DFT results

Ba2TiZrO6 (Amm2) by PBEsol => Debye temperature (elastic) 520.2 K